Q: What does r2SCAN give for C₂CaEuO₆ in R-3?
A: The density is 3.92 g/cm³, the energy above competing phases is 25 meV/atom and the cohesive energy is 6.04 eV/atom.

Task: estimate the r2SCAN+D4 result for Ac₂GeI₂ in R-3m.
Answer: density 6.29 g/cm³ and energy above competing phases -19 meV/atom

Q: What does r2SCAN give for KSb₂Zn₂ in P-3m1?
A: The volume is 28.4 Å³ per atom.

Task: estimate the r2SCAN+rVV10 result for RbAgGe2S5 in P2221.
Answer: calculated band gap 2.08 eV

Task: estimate the r2SCAN result for CsMn₃O₆ in Cm.
Answer: density 4.24 g/cm³, energy above competing phases -12 meV/atom and cohesive energy 4.82 eV/atom

Task: estimate the r2SCAN result for bismuth cobaltate in Pcca.
Answer: density 7.60 g/cm³ and cohesive energy 4.30 eV/atom

Q: What does r2SCAN give for Ba₂CuNaO₄ in P4/mmm?
A: The calculated least direct gap is 1.17 eV.

Q: What does PBE give for Ni₅Y in F-43m?
A: The bulk modulus is 137 GPa.

Q: What does r2SCAN give for Bi₂GaO₆ in P4₂/mnm?
A: The volume is 12.9 Å³ per atom.

Q: What does r2SCAN give for CdNa₂S₂ in P4₂/nmc?
A: The density is 3.10 g/cm³, the energy above competing phases is 126 meV/atom and the cohesive energy is 2.82 eV/atom.

Q: What does PBEsol+DMFT at 600 K give for CaLi₃MnN₃ in R-3 (double counting: following, kelvin: 600)?
A: The magnetic ions' share of the states at the poorer edge of the gap by DMFT, taken as 0 if there is no gap or a wide band sets it is 54 %.

Q: What does r2SCAN+rVV10 give for C₃NaSn in P-3m1?
A: The energy of formation is -0.07 eV per atom.